[DFT (PBEsol)] cubic CSc₃Si [Pm3̄m, cubic]: bulk modulus K = 116 GPa
[DFT (r2SCAN)] monoclinic ordered Al₀.₂₅In₀.₅Ga₀.₂₅P₀.₇₅Sb₀.₂₅ [Pm, monoclinic]: bulk modulus K = 68 GPa